DFT results

Within PBEsol, the YSc2Pd4Zn (11-20) surface (R-3m) (thickness t = 6.8 Å) is found to have a near-Fermi-level density of states (DOS, window half-width ≈ 0.2 eV) of 0.660 states/eV per atom.
Within HSE06, the Cs2TcBr4I2 (100) surface (I4/mmm) (thickness t = 7.8 Å) is found to have a near-Fermi-level density of states (DOS, window half-width ≈ 0.2 eV) of 0.544 states/eV per atom.
the Rh3Al4 (0001) surface (R-3m) (thickness t = 13.4 Å) was studied in HSE12+SOC, where its near-Fermi-level density of states (DOS, window half-width ≈ 0.2 eV) equals 0.372 states/eV per atom.
A sheet of GaAl3N3Sb (P3m1) (1 layer) was studied in r2SCAN+rVV10 (remark: doubtful), where its near-Fermi-level density of states (DOS, window half-width ≈ 0.2 eV) equals 0.202 states/eV per atom.
the Ti2W (110) surface (I4/mmm) (thickness t = 6.8 Å) was studied in v2-sregTM, where its near-Fermi-level density of states (DOS, window half-width ≈ 0.2 eV) equals 1.713 states/eV per atom.
Within PBEsol, the (001) surface of NdP5 (P21/m) (10.4 Å film) (remark: doubtful: the result may owe much to the strain of another method's geometry) is found to have a near-Fermi-level density of states (DOS, window half-width ≈ 0.2 eV) of 0.713 states/eV per atom.
In3Se (R-3m) was studied in HISS, where its near-Fermi-level density of states (DOS, window half-width ≈ 0.2 eV) equals 0.323 states/eV per atom and its ⟨vF⟩ equals 9.900 10⁵ m/s.
the Co3Ni (001) surface (Pmmn) (thickness t = 12.8 Å) was studied in optB88-vdW, where its near-Fermi-level density of states (DOS, window half-width ≈ 0.2 eV) equals 0.878 states/eV per atom, its degree of spin polarisation around EF equals -62.85 % and its maximum spin magnetic moment on a single atom equals 1.782 μB.